{"compound": "alpha-RhBi2", "system": "(11-1) surface", "method": "r²SCAN", "surface energy [J/m2]": 0.84}